{"compound": "tetragonal (P4mm) PbZr0.5Ti0.5O3(001) sandwiched between SrO-terminated SrVO3(001) electrodes under short-circuit conditions", "system": "17 cation planes thick, ending in (Zr,Ti)O2, ordered alloy, cubic perovskite SrVO3 strained to fit the film, abrupt single-domain model, at the interface that the polarization points toward", "method": "r2SCAN+rVV10", "remark": "not checked against measurements", "area-normalised count of contacts from film titanium to electrode oxygen [per nm²]": 3.1, "min. contact length (film Ti to electrode O) [Å]": 1.80, "mean interfacial bond length between film Ti and electrode O [Å]": 1.80, "area-normalised count of contacts from film zirconium to electrode oxygen [per nm²]": 3.1, "min. contact length (film Zr to electrode O) [Å]": 1.97, "mean interfacial bond length between film Zr and electrode O [Å]": 1.97}